DFT results

crystal  symmetry  system  method  remark  result
triclinic Cu1 Li1 Na1 O8 W2  P1, triclinic  -  PBE  -  net spin moment 0.08 μ_B/atom
tetragonal SrTiO3  I4/mcm  (100) surface, 11.0 Å film  PBE  doubtful: it includes the strain energy of another functional's geometry  surface energy 0.93 J/m²
orthorhombic Mo3 S8 W1  Imm2, orthorhombic  neutral Mo self-interstitial, 24-atom cell, from the pure elements  r2SCAN+rVV10  doubtful: it includes the strain energy of another functional's geometry  defect formation energy 2.44 eV
triclinic P4 Sr3  P1, triclinic  neutral P vacancy defect (7-fold site), 28-atom cell, P-rich  PBEsol  -  defect formation energy 1.73 eV
monoclinic Mo2 Se7 Te1 W2  Pm, monoclinic  isolated sheet, 2 layers  LDA  doubtful  valence band maximum below the vacuum level 5.34 eV
(010)-oriented monoclinic C3 Ge2 Si1 surface  Cm, monoclinic  6.4 Å film  SCAN  -  electron affinity 4.51 eV
(10-10)-oriented trigonal Lu1 N3 Sc2 surface  P-3m1, trigonal  5.6 Å film  PBE  doubtful  DOS near EF (about ±0.2 eV) 0.399 states/eV per atom
Ge1 Mg1 O6 Ti2  -  isolated sheet  HSE06  doubtful  valence band maximum below the vacuum level 7.43 eV